r²SCAN+rVV10 run on one Ni adatom on unsupported monolayer graphene bearing a divacancy in the 555-777 configuration, saddle-point geometry for through-sheet diffusion finished: d⊥ from the sheet mid-plane = 0.01 Å, QB(Ni) = 0.60 e, shortest Ni-C distance = 1.73 Å, E_def(sheet) = 5.53 eV
r²SCAN+rVV10 run on one cadmium atom on free-standing graphene with a double vacancy whose 4 edge atoms are replaced by nitrogen, as adsorbed (remark: this method missed its lab check) finished: d⊥ from the sheet mid-plane = 1.08 Å
r²SCAN+rVV10 run on lone zinc adatom on suspended monolayer graphene with a subnanometre one-ring pore (six C atoms removed) whose 6 edge atoms are each capped by one fluorine atom, as adsorbed (remark: this method missed its lab check) finished: d⊥ from the sheet mid-plane = 3.73 Å
r²SCAN+rVV10 run on one Fe atom on free-standing monolayer 1H-MoS2 with three empty S columns about one ring, at the transition state for passing through finished: d⊥ from the sheet mid-plane = 0.00 Å, QB(Fe) = -0.12 e, Hirshfeld spin population of Fe, N↑ − N↓ = 2.00 μ_B, N↑ − N↓ = 2 μ_B, shortest Fe-Mo distance = 2.21 Å, E_def(sheet) = 1.06 eV
r²SCAN+rVV10 run on one Au adatom on free-standing monolayer 1H-MoS2 with two S vacancies, one per face at the closest possible separation, under 2% biaxial tensile strain, as adsorbed (remark: this method missed its lab check) finished: d⊥ from the sheet mid-plane = 2.05 Å
r²SCAN+rVV10 run on single cobalt adatom on suspended monolayer PtS2 (1T polytype) without defects, as adsorbed (remark: this method missed its lab check) finished: d⊥ from the sheet mid-plane = 2.52 Å
r²SCAN+rVV10 run on single Mo atom on freestanding 1T-SnS2 monolayer with two S vacancies at nearest sites on opposite faces, saddle-point geometry for through-sheet diffusion finished: d⊥ from the sheet mid-plane = 1.03 Å, QB(Mo) = 0.87 e, Hirshfeld spin population of Mo, N↑ − N↓ = 1.15 μ_B, N↑ − N↓ = 2 μ_B, shortest Mo-S distance = 2.20 Å, shortest Mo-Sn distance = 2.83 Å
r²SCAN+rVV10 run on one Mo atom on free-standing monolayer 1H-MoS2 with Nb in place of one Mo, as adsorbed (remark: this method missed its lab check) finished: d⊥ from the sheet mid-plane = 3.07 Å
r²SCAN+rVV10 run on one Zn atom on unsupported monolayer h-BN with a four-atom pore (one N and its three neighbours missing), as adsorbed (remark: this method missed its lab check) finished: d⊥ from the sheet mid-plane = 0.06 Å
r²SCAN+rVV10 run on single rhodium adatom on a suspended hexagonal SiO2 bilayer without defects, as adsorbed (remark: this method missed its lab check) finished: d⊥ from the sheet mid-plane = 2.18 Å
r²SCAN+rVV10 run on one W atom on defect-free freestanding single-layer 1H-MoTe2, most stable binding configuration finished: d⊥ from the sheet mid-plane = 0.00 Å, QB(W) = 0.63 e, Hirshfeld spin population of W, N↑ − N↓ = 0.00 μ_B, N↑ − N↓ = 0 μ_B, shortest W-Mo distance = 2.60 Å, shortest W-Te distance = 2.70 Å
r²SCAN+rVV10 run on one Fe atom on suspended single-layer h-BN with a double vacancy, as adsorbed (remark: this method missed its lab check) finished: d⊥ from the sheet mid-plane = 0.61 Å
r²SCAN+rVV10 run on single F atom on freestanding 1L h-BN with one V_B defect, translocation transition state finished: absolute height relative to the sheet midplane = 0.00 Å, Bader effective charge of F = -0.35 e, magnetic moment in the PAW sphere of F = 0.00 μB, nearest-neighbour F(guest)–N(sheet) separation = 1.40 Å, maximum atomic displacement Δr_max within the membrane = 0.67 Å, sheet distortion energy ΔE_dist = 0.71 eV
r²SCAN+rVV10 run on V adatom on free-standing graphene with a hexavacancy (one six-membered ring missing) whose 6 rim atoms are replaced by O, as adsorbed (remark: this method missed its lab check) finished: d⊥ from the sheet mid-plane = 0.00 Å
r²SCAN+rVV10 run on single iron adatom on suspended monolayer HfSe2 (1T polytype) without defects, as adsorbed (remark: this method missed its lab check) finished: d⊥ from the sheet mid-plane = 1.97 Å
r²SCAN+rVV10 run on V adatom on free-standing 1L 1H-MoS2 with a MoS6 nanopore (one Mo and all six S bonded to it absent), as adsorbed (remark: this method missed its lab check) finished: d⊥ from the sheet mid-plane = 0.00 Å
r²SCAN+rVV10 run on single Li atom on freestanding 1T-HfSe2 monolayer with two Se vacancies at nearest sites on opposite faces, as adsorbed (remark: this method missed its lab check) finished: d⊥ from the sheet mid-plane = 2.27 Å
r²SCAN+rVV10 run on one He atom on free-standing monolayer h-BN with a triangular nine-atom hole (six B and three N) whose 9 rim atoms each carry one H, at the vdW adsorption minimum finished: absolute height relative to the sheet midplane = 1.89 Å, in-plane radial distance r from the defect center = 1.55 Å, Bader effective charge of He = 0.00 e, nearest-neighbour He(guest)–H(sheet) separation = 2.65 Å, maximum atomic displacement Δr_max within the membrane = 0.01 Å, total m_spin = 0.00 μ_B
rev-vdW-DF2 run on one Ta atom on defect-free freestanding single-layer 1H-NbS2, saddle-point geometry for through-sheet diffusion finished: d⊥ from the sheet mid-plane = 1.03 Å, QB(Ta) = 1.63 e, Hirshfeld spin population of Ta, N↑ − N↓ = 0.00 μ_B, N↑ − N↓ = 0 μ_B, shortest Ta-S distance = 2.25 Å, shortest Ta-Nb distance = 2.84 Å
r²SCAN+rVV10 run on one Mg atom on free-standing graphene with a trivacancy, at the transition state for passing through finished: d⊥ from the sheet mid-plane = 0.11 Å, QB(Mg) = 1.67 e, Hirshfeld spin population of Mg, N↑ − N↓ = 0.01 μ_B, N↑ − N↓ = 0 μ_B, shortest Mg-C distance = 1.97 Å, E_def(sheet) = 1.41 eV
r²SCAN+rVV10 run on Ta adatom on free-standing h-BN monolayer containing a four-atom nanopore (one N and its three nearest neighbours) with one H attached to each of its 6 rim atoms, as adsorbed (remark: this method missed its lab check) finished: d⊥ from the sheet mid-plane = 1.54 Å
r²SCAN+rVV10 run on Ti on free-standing divacancy graphene, as adsorbed (remark: this method missed its lab check) finished: d⊥ from the sheet mid-plane = 0.86 Å
rev-vdW-DF2 run on isolated V atom on substrate-free 1H-NbS2 single layer with a through-thickness S divacancy, one S atom missing from each face at the same lateral site, as adsorbed (remark: the same calculation in r2SCAN+rVV10 missed its lab check) finished: d⊥ from the sheet mid-plane = 1.91 Å
r²SCAN+rVV10 run on Ga on free-standing divacancy graphene, saddle-point geometry for through-sheet diffusion finished: d⊥ from the sheet mid-plane = 1.85 Å, QB(Ga) = 0.62 e, Hirshfeld spin population of Ga, N↑ − N↓ = 0.12 μ_B, N↑ − N↓ = 1 μ_B, shortest Ga-C distance = 2.20 Å, E_def(sheet) = 0.66 eV
r²SCAN+rVV10 run on one K atom on free-standing graphene with a six-atom hole (one ring) whose 6 rim atoms each carry one H, at the transition state for passing through finished: d⊥ from the sheet mid-plane = 0.00 Å, QB(K) = 0.84 e, shortest K-H distance = 2.18 Å, shortest K-C distance = 2.98 Å, E_def(sheet) = 1.16 eV
r²SCAN+rVV10 run on one Pt atom on free-standing monolayer h-BN with a single B vacancy, at 4% biaxial tension, where it lands (remark: this method missed its lab check) finished: d⊥ from the sheet mid-plane = 0.90 Å
rev-vdW-DF2 run on single Pd atom on free-standing monolayer 1H-TaS2 with a single Ta vacancy, most stable binding configuration finished: d⊥ from the sheet mid-plane = 0.00 Å, QB(Pd) = 0.30 e, Hirshfeld spin population of Pd, N↑ − N↓ = 0.00 μ_B, N↑ − N↓ = 0 μ_B, shortest Pd-S distance = 2.45 Å
r²SCAN+rVV10 run on one Ir atom adsorbed on 6% biaxially tensile-strained free-standing pristine graphene, saddle-point geometry for through-sheet diffusion finished: d⊥ from the sheet mid-plane = 1.30 Å, QB(Ir) = 0.46 e, Hirshfeld spin population of Ir, N↑ − N↓ = 0.77 μ_B, N↑ − N↓ = 1 μ_B, shortest Ir-C distance = 1.96 Å, E_def(sheet) = 5.36 eV
r²SCAN+rVV10 run on single Ru atom on free-standing graphene with a V_C monovacancy, 6% biaxial tensile strain, saddle-point geometry for through-sheet diffusion finished: d⊥ from the sheet mid-plane = 0.00 Å, QB(Ru) = 0.73 e, shortest Ru-C distance = 1.84 Å, E_def(sheet) = 0.35 eV
r²SCAN+rVV10 run on one Pb atom on suspended graphene with a H-saturated double vacancy, each of its 4 edge atoms bearing one H, saddle-point geometry for through-sheet diffusion finished: d⊥ from the sheet mid-plane = 0.00 Å, QB(Pb) = 1.17 e, Hirshfeld spin population of Pb, N↑ − N↓ = 0.00 μ_B, N↑ − N↓ = 0 μ_B, shortest Pb-C distance = 2.30 Å, E_def(sheet) = 5.66 eV
r²SCAN+rVV10 run on isolated Au atom on substrate-free 1H-MoTe2 single layer with a through-thickness Te divacancy, one Te atom missing from each face at the same lateral site, as adsorbed (remark: this method missed its lab check) finished: d⊥ from the sheet mid-plane = 2.14 Å
r²SCAN+rVV10 run on one Ca atom on suspended graphene with a H-saturated double vacancy, each of its 4 edge atoms bearing one H, saddle-point geometry for through-sheet diffusion finished: d⊥ from the sheet mid-plane = 0.00 Å, QB(Ca) = 1.48 e, shortest Ca-H distance = 2.21 Å, shortest Ca-C distance = 2.33 Å, E_def(sheet) = 2.99 eV